* a free-standing (101) film of 8 cation layers cut from polar orthorhombic (Pca21) Hf0.5Zr0.5O2, polar axis c, Hf and Zr in alternate planes, with 1 × (3 O replaced by 2 N) on each face per 37 Å² cell, faces named by its polarization as cut: HSE06 on r²SCAN+rVV10 geometries (remark: not checked against measurements; the film left that phase as it relaxed, and what it became depends on the search) excess energy normalised to surface area, averaged over both sides, taking the crystal and free NH3 and H2O at 0 K as zero 3.342 J m-2, energy with respect to the bulk monoclinic (P21/c) phase and isolated NH3 and H2O molecules at 0 K 1026.2 meV per cation, vacuum level on the side the polarization points toward minus that on the opposite side 0.07 eV
* isolated ZnO(0001) slab of 6 cation planes built from the P6_3mc wurtzite phase, 2×2 in-plane cell, positive termination decorated with Cl⁻ and negative termination with H⁺, 1 of each per 36 Å²: PBEsol on r²SCAN+rVV10 geometries (remark: not checked against measurements; unsure, as the film's gap is nearly or fully closed in r2SCAN+rVV10; includes the effect of the field from its faces' net charge) slab energy in excess of the bulk crystal and free HCl at 0 K, divided by the total area of both surfaces 0.724 J m-2, energy with respect to bulk wurtzite (P63mc) and gas-phase HCl at 0 K 136.1 meV per cation
* isolated slab with 8 metal-atom layers built from bulk ferroelectric Pca21 ZrO2 in the (011) orientation, polar c direction, ε∥ = -1.5% (biaxial), both faces bare: PBEsol on r²SCAN+rVV10 geometries (remark: not checked against measurements; includes the effect of the field from its faces' net charge; it may have no barrier to the lower form; only metastable) surface excess energy per unit area, averaged over both sides and referenced to the equally strained crystal 1.742 J m-2, total energy referenced to the zero-strain bulk monoclinic phase (space group P21/c) 561.9 meV per cation
* a free-standing (001) film of 6 cation layers cut from polar orthorhombic (Pca21) HfO2, polar axis c, with 1 × (O replaced by 2 F) on each face per 26 Å² cell, faces named by its polarization as cut: r²SCAN+rVV10 (remark: not checked against measurements; the film left that phase as it relaxed, and what it became depends on the search) excess energy normalised to surface area, averaged over both sides, taking the crystal and free HF and H2O at 0 K as zero 0.080 J m-2, energy with respect to the bulk monoclinic (P21/c) phase and isolated HF and H2O molecules at 0 K 66.7 meV per cation, vacuum level on the side the polarization points toward minus that on the opposite side 0.00 eV
* (100) slab in vacuum with 2 cation layers cleaved from bulk α-PbO2-type GeO2 (space group Pbcn), indexing cell: 4.3 × 5.3 × 4.8 Å, adsorbates: none: one-shot HSE06 on r²SCAN+rVV10 orbitals and geometries (remark: not checked against measurements; the film left that phase as it relaxed, and what it became depends on the search) surface excess energy per unit area relative to the parent crystal, averaged over both sides 1.407 J m-2, total energy referenced to the bulk rutile structure (space group P42/mnm) 1230.9 meV per cation
* a free-standing (0001) film of 4 cation layers cut from hexagonal (P-3m1) La2O3, indexed on a 3.9 × 3.9 × 6.1 Å cell, 2×2 cell, with 5 HF taken up on each face per 53 Å² cell: PBEsol on r²SCAN+rVV10 geometries (remark: not checked against measurements; the film left that phase as it relaxed, and what it became depends on the search; the phase may yet survive in DFT) slab energy in excess of the bulk crystal and free HF at 0 K, divided by the total area of both surfaces -1.958 J m-2, energy relative to bulk hexagonal (P-3m1) phase and free HF at 0 K -816.4 meV per cation, binding energy per adsorbed HF relative to the pristine film (negative for favorable binding) -1.836 eV